Calculated properties

Sr$_{3}$PbF$_{8}$ in I4/mmm, no. 139 by DFT (r2SCAN) -> mean on site force constant (Sr) 128 N/m, mean on site force constant (Pb) 108 N/m, mean on site force constant (F) 67 N/m
CaBiO(PO$_{4}$) in P$\bar{1}$, no. 2 by DFT (r2SCAN) -> electronic permittivity 3.52, ionic permittivity 8.24, refractive index 1.87, birefringence 0.101, reflectance below the gap 0.093, electronic polarisability 12.2 Å³ per formula unit
lutetium nickel borocarbide (LuNi$_{2}$B$_{2}$C) in I4/mmm, no. 139 by DFT (r2SCAN) -> formation energy -0.55 eV/atom
Bi4GeS7 in Cm by r2SCAN+rVV10 (remark: has imaginary modes) -> most imaginary phonon frequency -49 cm-1, highest phonon frequency 295 cm-1, highest longitudinal phonon frequency at gamma 294 cm-1